bare Ru(0001) surface, reaction CH3O3S* + H2 → MeSO3H + H* at a full inhibitor layer of methanesulfonic acid (bound by MeSO3H → CH3SO3* + ½ H2; 5.7 per nm²), surface cell area 1.57 nm², p = 10 Pa
functional: transition-state theory on r2SCAN+rVV10
remark: this method missed its lab check on layers' densities and losses; the reference surface relaxed to a lower form
Arrhenius desorption energy E_des of the gaseous product, T = 250 °C: 1.35 eV
log10 of the pre-exponential factor for product desorption in s⁻¹ at 250 °C: 18.7
lg(k_des/s⁻¹) for gaseous product desorption, T = 250 °C: 5.7

amorphous MoO3 with 4.1 OH per nm² (a model of molybdenum's native oxide), reaction O-H* + Hf(NMe2)4 → O-Hf(NMe2)3* + HNMe2 (Hf(NMe2)4 = tetrakis(dimethylamido)hafnium) at a full inhibitor layer of ethanol (bound by EtOH + OH* → C2H5O* + H2O; 3.4 per nm²), less one molecule per cell,, 1.46 nm² cell, gas at 10 Pa
functional: transition-state theory on optB88-vdW//r2SCAN+rVV10
remark: not checked against measurements; may be too low, as electrons probably enter the slab's coarsely sampled conduction band; one patch of a glass that a learned potential made; with estimated vibrations
Arrhenius desorption energy E_des of the gaseous product, T = 250 °C: 1.00 eV
lg(k_des/s⁻¹) for gaseous product desorption, T = 250 °C: 9.1

amorphous Si3N4 with 4.3 NH2 and 4.3 NH per nm², reaction N-H* + SiH3Me → N-SiH2Me* + H2 (SiH3Me = methylsilane), 1.16 nm² cell, gas at 10 Pa
functional: transition-state theory on optB88-vdW//r2SCAN+rVV10
remark: not checked against measurements; its edge-sharing tetrahedra may be unusually reactive; one patch of a glass that a learned potential made; the slab has a lower form
Arrhenius desorption energy E_des of the gaseous product, T = 250 °C: 0.02 eV
lg(k_des/s⁻¹) for gaseous product desorption, T = 250 °C: 12.4

a-Al2O3 (7.2 OH/nm²), reaction O-H* + Hf(MeCp)2Me2 → O-Hf(MeCp)2Me* + CH4 (Hf(MeCp)2Me2 = dimethylbis(methylcyclopentadienyl)hafnium), surface cell area 2.22 nm², p = 10 Pa
functional: transition-state theory on r2SCAN+rVV10
remark: not checked against measurements; one patch of a glass that a learned potential made; the slab has a lower form
Arrhenius desorption energy E_des of the gaseous product, T = 250 °C: 0.14 eV
log10 of the pre-exponential factor for product desorption in s⁻¹ at 250 °C: 13.6
lg(k_des/s⁻¹) for gaseous product desorption, T = 250 °C: 12.2

SiOCH, modeled as methylated amorphous SiO2 with 2.8 Si-CH3 and 1.4 OH per nm², reaction O-H* + GeCl4 → O-GeCl3* + HCl, surface cell area 1.45 nm², p = 10 Pa
functional: transition-state theory on r2SCAN+rVV10
remark: not checked against measurements; one patch of a glass that a learned potential made; the slab may have a lower form
Arrhenius desorption energy E_des of the gaseous product, T = 250 °C: 0.20 eV
log10 of the pre-exponential factor for product desorption in s⁻¹ at 250 °C: 14.3
lg(k_des/s⁻¹) for gaseous product desorption, T = 250 °C: 12.4

bare W(110) surface, reaction [C2H3O2]* + Mo(C6H6)2 → [C2H3O2]Mo(C6H6)* + C6H6 at a full inhibitor layer of acetic acid (bound by AcOH → C2H3O2* + ½ H2; 7.4 per nm²), surface cell area 1.48 nm², p = 10 Pa
functional: transition-state theory on r2SCAN+rVV10
remark: not checked against measurements; with estimated vibrations
Arrhenius desorption energy E_des of the gaseous product, T = 250 °C: 0.62 eV
log10 of the pre-exponential factor for product desorption in s⁻¹ at 250 °C: 16.6
lg(k_des/s⁻¹) for gaseous product desorption, T = 250 °C: 10.7

wurtzite CoO(0001) with 5.7 bridging OH per nm² (a model of cobalt's native oxide), reaction Ru(tmm)(CO)3 → C7H5O3Ru* + H* (by C-H scission, and then H2O leaves to the gas, taking the surface's OH with it; Ru(tmm)(CO)3 = tricarbonyl(trimethylenemethane)ruthenium), 1.40 nm² cell, gas at 10 Pa
functional: transition-state theory on r2SCAN+rVV10
remark: not checked against measurements; with estimated vibrations
Arrhenius desorption energy E_des of the gaseous product, T = 250 °C: 1.30 eV
log10 of the pre-exponential factor for product desorption in s⁻¹ at 250 °C: 16.8
lg(k_des/s⁻¹) for gaseous product desorption, T = 250 °C: 4.3

hydroxylated monoclinic ZrO2(-111), with 4.5 bridging OH per nm², reaction O-H* + Hf(NO3)4 → O-Hf(NO3)3* + HNO3, 1.33 nm² cell, gas at 10 Pa
functional: transition-state theory on ωB97M-V//r2SCAN+rVV10
remark: not checked against measurements
Arrhenius desorption energy E_des of the gaseous product, T = 250 °C: 1.00 eV
lg(k_des/s⁻¹) for gaseous product desorption, T = 250 °C: 8.7